First-principles data

Al12As9SbP2 (space group Pm) was studied in MS2 (remark: doubtful: it includes the strain energy of another functional's geometry), where its ΔH_mix relative to Al4As3Sb (Pmm2) and Al4As3P (Pmm2) equals 4.405 meV per atom.